Computed values

intermetallic TiFe<sub>3</sub>Al<sub>2</sub> (P4/mmm, #123) ((001) biaxial strain, ε<sub>∥</sub> = -3.6%, ε<sub>⊥</sub> = 0) was studied in AM05, where its magnetization M equals 0.20 μB per atom.
Within PET-OMat-S (machine-learned potential), intermetallic LiSc<sub>4</sub>Ru<sub>2</sub> (R-3m, #166) is found to have an average volume per atom of 19.0 A^3/atom.
Within DFT-PBEsol, intermetallic HfCr<sub>4</sub>Al<sub>3</sub> (P4/mmm, #123) is found to have a magnetization M of 1.21 μB per atom.
intermetallic Ti<sub>2</sub>Sn (P6<sub>3</sub>/mmc, #194) (+1.5% axial strain in the [11-20] direction) was studied in PET-MAD-S 1.6 (machine-learned potential), where its strain energy E<sub>s</sub> equals 1.952 meV/atom and its stress along the uniaxial loading direction (positive for tension) equals 2.268 GPa.
Within DFT-PBEsol, intermetallic CoRuAl (I4mm, #107) is found to have a crystal density of 8.375 g/cm3, an average nearest-neighbour interatomic distance of 2.494 Å, a lattice constant a of 2.857 Å, a unit-cell parameter c of 9.086 Å and an average nearest-neighbor distance at the 14-coordinate Ru site of 2.700 Å.
Within DFT-PBEsol, intermetallic La<sub>2</sub>ScNi<sub>9</sub> (R-3m, #166) is found to have a calculated VBM–CBM gap of 0.00 eV.
Within DFT-PBEsol, niobium phosphide (NbP<sub>2</sub>) (P6/mmm, #191) is found to have a D(E) averaged from about 0.2 eV below to about 0.2 eV above E<sub>F</sub> of 0.705 states/eV per atom and an average Fermi velocity of 6.096 10⁵ m/s.
Within DFT-HSE06, Ag2InGaSeTe3 (P1) (P1 order with 50% unlike pairs) (remark: doubtful: it includes the strain energy of another functional's geometry) is found to have a configurational energy relative to the ordered P1 structure containing 67% unlike pairs of 43.94 meV/atom.
Within PET-OMAD-S (machine-learned potential), silver copper selenide (Ag<sub>3</sub>CuSe<sub>2</sub>) (Ibam, #72) (remark: doubtful: it relaxed to a cell whose proportions differ from the given one's by over 8%) is found to have an energy per atom referenced to the R32 structure of 3.61 meV/atom.
monoclinic benzene (C<sub>6</sub>H<sub>6</sub>) (at 1 gigapascals) was studied in HSE06+D3 (remark: doubtful: two programs disagree under rVV10), where its volume change equals -8.332 %.
W2Pd2AgAu (Imma) (at 12 GPa) was studied in DFT-r2SCAN, where its calculated VBM–CBM gap equals 0.00 eV.
Within PBEsol+SOC, Cu4 Fe1 S7 Si2 (C2, #5) (remark: not the ground state) is found to have a magnetization M of 0.29 μB per atom.
Within DFT (LDA), Ru2FeAl (Fm-3m) (spins parallel) is found to have a largest local spin magnetic moment μ<sub>spin</sub> of 2.394 μB.
Within DFT-HSE06, PdCrSe4 (P2/m) (spins ferromagnetic) is found to have a magnetization M of 0.45 μB per atom.
Within DFT-r2SCAN, intermetallic Cu<sub>5</sub>Fe (Cmmm, #65) is found to have a spin polarisation of the electronic states near the Fermi level of -39.92 %, a G<sub>H</sub> of 55.68 GPa, a modulus of elasticity (Hill average) of 149.5 GPa, a Poisson's ratio (Voigt–Reuss–Hill average) of 0.343, an aggregate compressional wave velocity V<sub>P</sub> of 5.125 km s⁻¹ and a v<sub>t</sub> (polycrystal) of 2.507 km s⁻¹.
Within DFT-PBEsol, Hg2 Mg2 S3 Se1 (Cmm2, #35) (using the Mg<sub>2</sub>Cd<sub>2</sub>S<sub>3</sub>Se cell parameters) is found to have a compression modulus of 59 GPa.
Within PET-MAD-S 1.6+D3(BJ) (machine-learned potential), BaVAsO6 (P-31m) is found to have an average volume per atom of 13.5 A^3/atom.
silver zinc scandium sulfide (Ag<sub>2</sub>ZnSc<sub>2</sub>S<sub>5</sub>) (Cm, #8) was studied in PET-MAD-S 1.6 (machine-learned potential), where its average volume per atom equals 23.2 A^3/atom.
Within PBEsol+SOC, N5 O1 V6 (I4/mmm, #139) is found to have a calculated VBM–CBM gap of 0.00 eV.
Within DFT-r2SCAN, intermetallic RhCo<sub>4</sub> (I4/m, #87) is found to have a magnetization M of 1.67 μB per atom.
mercury chloride (HgCl<sub>2</sub>) (Pnma, #62) was studied in rev-vdW-DF2, where its formation energy from the elements equals -0.73 eV per atom. Measurements on it find a formation enthalpy of -55 kcal/mol (HgCl2 type, 298 K).
Within DFT-r2SCAN, Ba2NbIrO6 (Fm-3m) is found to have a compression modulus of 186 GPa.
Within DFT-PBEsol, gold aluminum indium sulfide (Au<sub>2</sub>AlInS<sub>4</sub>) (P222<sub>1</sub>, #17) is found to have a crystal density of 6.283 g/cm3, an average nearest-neighbour interatomic distance of 2.350 Å, a lattice constant a of 5.750 Å, a b of 11.04 Å, a unit-cell parameter c of 5.529 Å and an average nearest-neighbor distance at the 4-coordinate Al site of 2.278 Å.
Li2Ga2S3Te (C2) was studied in DFT-r2SCAN, where its average volume per atom equals 22.3 A^3/atom.